* pair of neutral Se and Os atoms in vacuum, lowest electronic state found, relative to the separate atoms: scalar-relativistic Hartree-Fock (remark: not checked against measurements) interaction energy (0.35 Å apart) 8840.7 eV, interaction energy (0.4 Å apart) 6050.1 eV, interaction energy (0.45 Å apart) 4270.4 eV, interaction energy (0.5 Å apart) 3059.1 eV, interaction energy (0.6 Å apart) 1597.4 eV, interaction energy (0.7 Å apart) 891.9 eV
* the gas-phase ligand exchange SiCl(CH3)3 + SiH2Cl2 → SiCl2(CH3)2 + SiH2ClCH3: PW6B95-D3(BJ)//ωB97X-D3(BJ) (remark: not checked against measurements) activation enthalpy at 298 K (from separated reactants, singlet path) 216.6 kJ/mol
* cubic diamond (carbon), substitutional Y atom, neutral, 1 unpaired electron, 1e20 defects/cm³: r2SCAN + T-matrix and Boltzmann transport (remark: this method missed its lab check; leaves out scattering by the defect's spin or reorientation; rough, as a distortion around the defect is nearly unstable) lattice thermal conductivity at 300 K (free paths limited by boundaries to 20 nm) 58.1 W/(m K), lattice thermal conductivity at 300 K (free paths limited by boundaries to 100 nm) 142 W/(m K), lattice thermal conductivity at 300 K (free paths limited by boundaries to 1000 nm) 237 W/(m K)
* amorphous InGaZnO_x (In/Ga/Zn molar ratio 1/1/2), Zn atom (neighbours O at 1.97, 1.97 and 1.99 Å; H at 1.65 Å; nearest metal Zn at 2.78 Å; 1.65 Å from the defect) at an O vacancy holding one H (charge -1; as H on metal; the missing O was bonded to 1 In, 1 Ga and 2 Zn; nearest metals Zn at 1.9 Å, Zn at 1.9 Å, In at 2.5 Å, Ga at 2.9 Å and In at 3.4 Å): HSE06 on r2SCAN geometries (remark: such values missed their lab check; a learned potential made the glass; it may ionize in a larger cell; metals trap two of the electrons, and in HSE06 such forms are almost never as stable as charge +1; includes a lasting rearrangement of the glass) quadrupole coupling C_Q of ⁶⁷Zn 25.0 MHz, field-gradient asymmetry η 0.03